Calculated properties

A vacancy–Zn defect pair (V_In–Zn_In) in c-diindium trioxide (charge -1, spin 1/2, on the In site with 6 O at a mean 2.18 Å and the In site with 6 O at a mean 2.19 Å, about C1 symmetry, nucleus: In with 6 O at 2.14 to 2.35 Å, 3.21 Å from the atom with the most spin) was studied in HSE06, where its CQ(¹¹⁵In) equals 179 MHz, its asymmetry of the EFG tensor equals 0.45, its Voronoi atomic spin population ρ equals -0.002 electrons, its l = 0 projected spin population in the atom's PAW sphere equals -0.001 electrons and its p contribution to the site's PAW-sphere spin magnetisation equals -0.002 electrons.

Within PBEsol on HSE06 geometries, a vacancy of Ga next to interstitial H in InGaZnO4 [P2/m] (Ga and Zn ordered in rows, charge -1, spin 1/2, about C1 symmetry, nucleus: In with 6 O at 2.12 to 2.26 Å, 4.76 Å from the atom with the most spin) (remark: this charge is never the stable one) is found to have a CQ(¹¹⁵In) of 178 MHz and a Voronoi atomic spin population ρ of 0.000 electrons.